DFT results

[LAK on r2SCAN geometries] low-density non-crystalline InGaZnO4 (mass density 5.53 g/cm³), O atom (bonded to 2 In and 1 Ga; 3.86 Å from the defect) at an O vacancy holding one H (charge -1; as H on metal; the missing O was bonded to 2 In and 1 Ga; nearest metals In at 1.9 Å, Ga at 1.9 Å, In at 2.1 Å, Zn at 3.9 Å and Zn at 3.9 Å) (remark: such values missed their lab check; a learned potential made the glass; metals trap two of the electrons, and in HSE06 such forms are almost never as stable as charge +1): quadrupole coupling C_Q of ¹⁷O = 4.77 MHz